| crystal | symmetry | system | functional | work function [eV] |
|---|---|---|---|---|
| sodium manganese titanium sulfide (Na2MnTiS4) | P2/m | (2 0 -1) surface plane | DFT (r2SCAN) | 3.57 |
| Ni7AlAs2 | I4/mmm | (103) surface, no spin | DFT (r2SCAN) | 4.53 |
| intermetallic Ti6PtGa | Pm-3 | (2 1 1) surface plane | DFT (r2SCAN) | 3.66 |
| intermetallic RhAg8 | I4/mmm | (4 1 1) surface plane | DFT (r2SCAN) | 4.34 |
| intermetallic CePd2Al2 | P4/nmm | (1 0 1) surface plane | DFT (r2SCAN) | 3.17 |
| cobalt nickel silicide (CoNiSi) | Pnma | (1 0 0) surface plane | DFT (r2SCAN) | 4.41 |
| beta-MnB | - | (2 1 0) surface plane | DFT (r2SCAN) | 4.89 |
| intermetallic Ti3NbAl2 | P-3m1 | (01-12) surface plane | DFT (r2SCAN) | 4.14 |
| intermetallic Au3InBi2 | Cmcm | (0 1 0) surface plane | DFT (r2SCAN) | 4.14 |
| YFe2Si2 | I4/mmm | (116) surface, no spin | DFT-PBEsol | 4.06 |
| calcium praseodymium nickel oxide (CaPrNi2O6) | P21/m | (1 2 -1) surface plane | DFT (r2SCAN) | 6.15 |
| intermetallic GdCoAl4 | Pmma | (2 1 1) surface plane | DFT (r2SCAN) | 4.21 |